Simulation summary

Compound & Space group & System & Method & Remark & Result \\
\hline
Sb$_4$Se$_3$ & R$\bar{3}$m, rhombohedral & neutral interstitial oxygen, Se-rich limit, 28-atom supercell & HSE06+D3(BJ) & doubtful: it includes the strain energy of another functional's geometry & defect formation energy -0.87 eV \\
TiAg2Al & - & (110) film, about 8 Å thick, with W for the outermost Ti & PBEsol & - & mean distance to the nearest neighbour 2.656 Å; height between the outermost atoms 6.684 Å; distance from a replaced site to the nearest atom of the rest of the film 2.662 Å \\
Sc$_2$TiAs$_3$ (scandium titanium arsenide) & I4/mmm, tetragonal & (110)-oriented surface, film 8.0 angstroms in thickness & HSE06 & - & density of states within about 0.2 eV of the Fermi level 0.202 states/eV per atom \\
Ta-W-Mo compound Ta$_4$W$_3$Mo$_4$ & C2/m, monoclinic & neutral tantalum antisite on the molybdenum site (next to 3 Mo, 2 Ta and 3 W), cell size N$_{atoms}$ = 44 & rev-vdW-DF2 & - & density of states within about 0.4 eV of the Fermi level 0.565 states/eV per atom \\
V-W compound V$_4$W & R$\bar{3}$m, rhombohedral & - & r2SCAN & - & lattice constant a 4.276 Å; lattice constant c 13.05 Å; density 9.341 g/cm³; mean distance to the nearest neighbour 2.583 Å; shortest distance between two atoms 2.583 Å \\
Zr-Fe-Cu compound Zr$_3$Fe$_2$Cu & P4/mmm, tetragonal & - & r2SCAN & - & lattice constant a 3.154 Å; lattice constant c 9.798 Å; density 7.647 g/cm³; mean distance to the nearest neighbour 2.751 Å; shortest distance between two atoms 2.738 Å \\
AgSb$_3$ (silver antimonide) & R$\bar{3}$m, rhombohedral & (11$\bar{2}$0)-oriented surface, film 12.6 angstroms in thickness & PBEsol & - & work function 4.46 eV \\
Hf$_4$AuZnN$_2$ (hafnium gold zinc nitride) & P$\bar{6}$m2, hexagonal & - & PBEsol & - & lowest optical phonon at the zone centre (negative if imaginary) 44.87 cm⁻¹ \\